GGA-PBEsol predicts that a Ta_Zr center in Heusler AlTiZr2 (1 of 16 replaced) (remark: doubtful) has a net spin magnetization integrated over the cell of 10.94 Bohr magnetons.
r²SCAN gives the (110) surface of RhNiAl2 [Fm-3m] (4.1 Å film) an electron work function of 4.83 eV.
HSE gives Ni7Sc [P-6m2] a DOS within ~0.4 eV of EF of 0.325 states/eV per atom, a spin polarisation near the Fermi level of -37.23 % and a maximum site-projected spin moment of 0.984 Bohr magnetons.
HISS predicts that Pb6S2Te3Se [Cm] has an atomic volume of 30.8 Å3/atom.
GGA-PBEsol predicts that AlLaO [P4/nmm] has a DOS within ~0.4 eV of EF of 0.468 states/eV per atom.
PET-MAD-S 1.6 (machine-learned potential) gives a Ta_Y center in Ir2YSi2 [Cmme] (1 of 6 replaced) a substitution energy of 3.02 eV.
r2SCAN+D3(BJ) predicts that an Y_Mo center in scheelite-type strontium molybdate(VI) (with 25% yttrium) has a net spin magnetization integrated over the cell of 3 Bohr magnetons and a maximum site-projected spin moment of 0.816 Bohr magnetons.
HSE predicts that PdYGe2(110) [P21/m] (film thickness 8.6 Å) (remark: doubtful: it includes the strain energy of another functional's geometry) has a surface energy σ of 0.93 J m-2.
HSE gives Pd6MnMg [I4mm] a DOS within ~0.4 eV of EF of 0.435 states/eV per atom, a spin polarisation near the Fermi level of -40.41 % and a maximum site-projected spin moment of 4.470 Bohr magnetons.
HSE predicts that the (10-10) surface of UOs2 [P63/mmc] (14.0 Å film) has a computed band gap Eg of 0.00 eV.
GGA-PBEsol predicts that Mo3Nb2(110) [P4/mmm] (film thickness 6.7 Å) has an electron work function of 4.70 eV.
r²SCAN predicts that In3Hg2Li3Se8 [P-4] has an elastic stiffness coefficient c44 of 22.05 GPa, a Voigt-Reuss-Hill Poisson ratio ν_VRH of 0.330, an aggregate compressional wave velocity VP of 3.247 km/s, an isotropic aggregate VS of 1.637 km/s and an elastic-constant Debye temperature TD of 182.0 K.